Calculations on Ca2MnZrO6 (space group P21/c) (at 600 K) with r²SCAN+U yield a median heat-carrier MFP of 15 nm, a v_median of heat-carrying phonons of 3.9 km/s and a median τph (heat carriers) of 3.2 ps.
With DFT-r2SCAN, we obtain for LaAgOSe (space group P4/nmm) (at 300 K) a median phonon group velocity (heat-carrying modes, κ_max direction) of 1.8 km/s and a median phonon scattering time for heat-carrying modes in the direction of best heat conduction of 1.1 ps.
With PBEsol+U, we obtain for hexagonal EuAu3(CN)6·3H2O (space group P6_3/mcm, hexagonal) a strongest IR peak position of 3507 1/cm, a band strength A of the most intense IR absorption of 6197 km/mol, a combined IR intensity of all vibrational modes of 13403 km/mol and a largest ωLO among the polar modes of 3541 1/cm.
With r²SCAN+SOC, we obtain for hole transport in triclinic SbOF3 (space group P-1, triclinic) (remark: The holes are so heavy that they may hop rather than move in bands, which the calculation assumes) a thermopower S with 1e+18 carriers/cm³ at 600 K of 801 uV/K, a thermopower S with 1e+19 carriers/cm³ at 600 K of 602 uV/K, a thermopower S with 1e+20 carriers/cm³ at 600 K of 404 uV/K and a thermopower S with 1e+21 carriers/cm³ at 600 K of 204 uV/K.
Calculations on tetragonal CuAlGeSe4 (space group I-4, tetragonal) (T = 300 K) with DFT-r2SCAN yield a median heat-carrier MFP of 120 nm, a v_median of heat-carrying phonons of 2.3 km/s and a median τph (heat carriers) of 48 ps.
Calculations on conduction electrons in monoclinic AgPSe3 (space group C2/m, monoclinic) with r²SCAN+SOC (remark: The undoped crystal's own electrons and holes change the coefficient by 10 μV/K or more up to 10¹⁹ per cm³ at 900 K, and the second set's often at heavier doping and lower temperature too. Those values hang on the gap, and on giving electrons and holes the same relaxation time. r2SCAN usually makes a gap too narrow. HSE06 gives these bands a gap of 1.53 eV) yield a (S²σ/τ)_max at T = 300 K of 18 ×10¹⁰ W/(m K² s), a (S²σ/τ)_max at T = 600 K of 39 ×10¹⁰ W/(m K² s) and a (S²σ/τ)_max at T = 900 K of 49 ×10¹⁰ W/(m K² s).
With DFT-r2SCAN, we obtain for orthorhombic Sr4AlTaO8 (space group Cmmm, orthorhombic) (T = 300 K) a κ_lat (a axis) of 6.6 W/(m K), a lattice thermal conductivity along [010] of 5.4 W/(m K) and a LTC along the c-axis of 6.5 W/(m K).
With r²SCAN+U, we obtain for fresnoite-type Rb2V3O8 a formation energy from the elements of -2.46 eV per atom.